Simulation summary

- wurtzite AlN (space group P63mc), Y on Al's site next to interstitial N, charge +1, spin 1, about C1 symmetry, nucleus: N with 4 Al at 1.84 to 1.91 Å, 2.89 Å from the atom with the most spin: r2SCAN on HSE06 geometries C_Q(¹⁴N) 0.38 MHz, net unpaired spin inside the atomic Voronoi polyhedron 0.031 electrons
- Si2N2O (space group Cmc21), Al on Si's site next to B on Si's site, charge 0, spin 1, about C1 symmetry, nucleus: N with 1 B at 1.66 Å and 2 Si at 1.81 to 1.82 Å, 2.64 Å from the atom with the most spin: r2SCAN on HSE06 geometries C_Q(¹⁴N) 3.20 MHz, net unpaired spin inside the atomic Voronoi polyhedron 0.720 electrons
- wurtzite gallium mononitride, P(N)-N(i) associate, charge 0, spin 1/2, about Cs symmetry, nucleus: N with 1 P at 1.61 Å and 3 Ga at 1.89 to 2.18 Å, part of the defect, 1.61 Å from the atom with the most spin: r2SCAN on HSE06 geometries C_Q(¹⁴N) -2.66 MHz, net unpaired spin inside the atomic Voronoi polyhedron 0.146 electrons
- BN (boron nitride) (space group F-43m), Cr(B) center, charge -2, spin 5/2, about Td symmetry, nucleus: N with 3 B at 1.48 Å and 1 Cr at 1.88 Å, 1.88 Å from the atom with the most spin, mean of 4 alike: r2SCAN on HSE06 geometries C_Q(¹⁴N) -2.90 MHz, net unpaired spin inside the atomic Voronoi polyhedron 0.080 electrons
- HfO2 (hafnium(IV) oxide) (space group Pca21), N(O)-Sr(Hf) associate, charge 0, spin 1/2, on the O site with 3 Hf at a mean 2.10 Å, about C1 symmetry, nucleus: N with 1 O at 1.38 Å, 2 Hf at 2.16 to 2.17 Å and 1 Sr at 2.71 Å, part of the defect and with the most spin: r2SCAN on HSE06 geometries (remark: the electron may be partly the host's own) C_Q(¹⁴N) -6.68 MHz, net unpaired spin inside the atomic Voronoi polyhedron 0.731 electrons
- beta-Si3N4 (space group P63/m), Cd on Si's site, charge 0, spin 1, about Cs symmetry, nucleus: N with 3 Si at 1.72 to 1.73 Å, 4.8 Å from the atom with the most spin, mean of 2 alike: r2SCAN on HSE06 geometries C_Q(¹⁴N) -1.98 MHz, net unpaired spin inside the atomic Voronoi polyhedron 0.060 electrons